First-principles data

orthorhombic LiB3C [Pnma, orthorhombic] by HSE => calculated energy gap 1.64 eV